Computed values

- Pd3SeS5 [R3]: HSE06+D3(BJ) lowest zone-centre optic mode frequency (negative when imaginary) 148.0 cm^-1
- Nb2Pd [I4/mcm]: r²SCAN unit cell dimension a 6.373 Å, lattice constant c 5.152 Å, calculated density 9.276 g/cc, ⟨dNN⟩ 2.665 Å, shortest Pd nearest-neighbour distance 2.576 Å, maximum first-shell bond length around palladium 2.747 Å
- ordered In0.5Ga0.375Al0.125P [P-4m2]: rev-vdW-DF2 hole effective mass (harmonic mean over directions) 0.173 m₀
- Y2PdGe [Amm2]: HSE ΔEf -1.05 eV per atom